Calculated properties

With r2SCAN with semicore states, we obtain for a Ga atom (bonded to 4 O at 1.80 to 1.94 Å) in a-InGaZnO₄ at a low density of 5.24 g/cm³ (sample 2, generated by quenching, no defect introduced) (remark: such values missed their lab check; a learned potential made the glass; the sign means little, as η is near 1) a ⁷¹Ga quadrupolar coupling constant C_Q of 22.3 MHz.